DFT results

According to SCAN, Rh₃Ni₃Cu₂Al₈ (space group P4/mmm) (remark: doubtful: it includes the strain energy of another functional's geometry) has a formation enthalpy of -0.85 eV atom⁻¹.